Computed values

monoclinic HfO2 (space group P21/c), F on O's site next to interstitial H, on the O site with 4 Hf neighbours at a mean 2.20 Å, net spin 1 μB at charge -1 and 0 μB at charge -2, in a metastable form at charge -1 by r²SCAN (remark: it has rearranged away from the named sites; one charge is never the lowest (negative U); the host also self-traps holes; such values missed their lab check) -> PL band width W(0 K) for hole capture by the -2 state 0.47 eV
4H-silicon carbide, B_i, spin magnetic moments of 0 and 1 μB in charge states +1 and 0, respectively, metastable in charge state +1 by HSE06 (remark: one charge is never the lowest (negative U); such values missed their lab check) -> emission FWHM at 0 K for electron capture in charge state +1 0.35 eV, PL band width W(0 K) for hole capture by the 0 state 0.46 eV
β-Si3N4 (space group P63/m), Sn on Si's site, net spin 0 μB at charge 0 and 1 μB at charge -1 by HSE06 (remark: one charge is never the lowest (negative U); such values missed their lab check) -> PL band width W(0 K) for hole capture by the -1 state 0.58 eV